Simulation summary

RPBE run on θ-TaN (P-6m2), O on N's site next to a vacancy of N, in the lowest form on its migration path (remark: not checked against measurements) finished: solute local moment = 0.0 μB, defect-induced change in total magnetic moment = 1.2 μB
r²SCAN+rVV10//rev-vdW-DF2 run on AlH(CH3)2Cl(ads) → AlH(CH3)2(ads) + Cl(ads) on IrAl(110) with mixed Al/Ir termination (remark: this method puts whole depositions too far uphill; a bond is so stretched that an adsorbate may be little more than its pieces) finished: energy change of the surface reaction, each species adsorbed on its own = 0.30 eV
LAK on r²SCAN geometries run on amorphous In-Ga-Zn-O (In:Ga:Zn = 3:2:1), H atom (neighbours Zn at 1.67 Å (which has 4 O); nearest O at 2.22 and 2.55 Å) with the most spin in its sphere at interstitial H (charge 0; as H on metal; nearest metals Zn at 1.7 Å, Zn at 2.3 Å, Ga at 2.9 Å, Ga at 3.2 Å and Ga at 3.3 Å) (remark: a learned potential made the glass; the structure isn't a minimum in HSE06; this form is never the stable one in HSE06) finished: integrated s spin density within the atom's PAW sphere = 0.210 electrons
r²SCAN+rVV10 run on short-circuited TiC(111)/AlN(0001)/TiC(111) capacitor with a wurtzite film and Ti-terminated electrodes, NaCl-type TiC strained onto a film of 8 cation planes, sharp-interface monodomain model, first plane at the tail of the polarization vector (remark: not checked against measurements) finished: layer-resolved out-of-plane cation–anion polar shift (cation layer 7) = 0.60 angstrom, layer-resolved out-of-plane cation–anion polar shift (cation layer 8) = 0.64 angstrom